formula, case, theory, remark, result
amorphous Al2O3 with 7.2 OH per nm², "dicarbonyl(methylcyclopentadienyl)(nitrosyl)molybdenum adsorbed on a full inhibitor layer of (dimethylamino)trimethylsilane (bound by SiMe3(NMe2) + H* → SiC3H9* + C2H7N; 2.7 per nm²), 1.11 nm² cell", r2SCAN+rVV10, one patch of a glass that a learned potential made; the slab has a lower form, shortest distance from the molecule's O to the surface's H 1.97 Å; height of the precursor's Mo relative to the undisturbed layer's topmost non-H atom 1.3 Å; Q_Bader(adsorbate) -0.01 e
a-Si3N4 with an areal density of 4.3 per nm² for NH2 and 4.3 per nm² for NH, "H2O adsorbed on a full inhibitor layer of methanesulfonic acid (bound by MeSO3H + NH2* → CH3SO3* + NH3; 3.4 per nm²), lateral cell area: 1.16 nm²", r2SCAN+rVV10, one patch of a glass that a learned potential made; the slab has a lower form, shortest distance from the molecule's O to the surface's H 1.97 Å; shortest distance from the molecule's H to the surface's O 2.02 Å; Q_Bader(adsorbate) 0.00 e
amorphous SiO2 with 4.1×10¹⁴ OH/cm², "ethanol adsorbed, lateral cell area: 1.45 nm²", r2SCAN+rVV10, one patch of a glass that a learned potential made; the slab has a lower form, shortest distance from the molecule's O to the surface's H 1.59 Å; shortest distance from the molecule's H to the surface's O 1.91 Å; Q_Bader(adsorbate) 0.04 e